{"compound": "CdGa2HfO6", "space_group": "P-3m1", "system": "(11-20) facet, 6.8 Å film", "method": "r2SCAN+D3(BJ)-ATM", "electron affinity [eV]": 3.57}
{"compound": "barium fluorozirconate (BaZrF6)", "space_group": "Cmme", "system": "(110) facet, 6.3 Å film", "method": "DFT-HSE06", "electron affinity [eV]": 1.12}
{"compound": "InAl4As3Sb2", "space_group": "Cm", "system": "(010) facet, 6.3 Å film", "method": "DFT-HSE06", "electron affinity [eV]": 4.74}
{"compound": "HfZr2TiS8", "space_group": "P2", "system": "two-dimensional crystal, 1 layer", "method": "HSE06+D3", "electron affinity [eV]": 5.27}
{"compound": "RbScGeBr6", "space_group": "P312", "system": "(11-20) facet, 3.5 Å film", "method": "DFT-r2SCAN", "electron affinity [eV]": 3.37}
{"compound": "Pt2S3Se", "system": "sheet", "method": "r2SCAN+D3(BJ)", "electron affinity [eV]": 4.55}
{"compound": "CaMg5Se6", "space_group": "C2/m", "system": "(010) surface, 17.6 Å film", "method": "DFT-PBEsol", "electron affinity [eV]": 4.04}
{"compound": "Zr6PS9Te2", "system": "two-dimensional crystal, middle pair", "method": "DFT-HSE06", "electron affinity [eV]": 4.80}